Computed values

Within optB88-vdW on rev-vdW-DF2 geometries, an ordered monolayer of the carboxylic acid C9H18O2 (R-COOH → RCOO* + ½ H2, R = octyl) on Co(0001) (clean surface) (Γ = 4.76 molecules nm⁻², 1/cell) (remark: not checked against measurements; uncertain by about 0.2 μB) is found to have a m_spin(coated FM slab) − m_spin(uncoated FM slab) of -0.1 μB per molecule.

an adatom of Cr on free-standing monolayer 2H-MoTe2 was studied in r²SCAN+rVV10 (remark: the same atoms are lower as another defect; not checked against measurements), where its defect formation energy in the neutral charge state, with the Cr chemical potential set by bcc Cr equals 2.62 eV.